We ran r2SCAN+rVV10 on the reaction [I]* + HfCl4 → Cl* + [I]HfCl3* at a full inhibitor layer of iodoethane (bound by EtI → C2H4* + I* + ½ H2; 2.7 per nm²), less one molecule per cell, on clean W(110) (1.48 nm² cell) (remark: the reference layer relaxed to a lower form) and found that its Bader charge of the reacting W atom at the transition state is -0.32 e, its Bader charge of the reacting I atom at the transition state is -0.41 e, its Bader charge of the reacting Hf atom at the transition state is 2.05 e and its Bader charge of the reacting Cl atom at the transition state is -0.68 e.